- HfSiC2 (R3m), Nb substituting for Hf, under +2.25% of biaxial strain in the (0001) plane (on the ordered crystal's own axes), 1 in 7: PBE substitution energy 0.82 eV
- Na2PtC2 (P-3m1), (11-20) surface, 4.5 Å film: PBE ionization energy 2.98 eV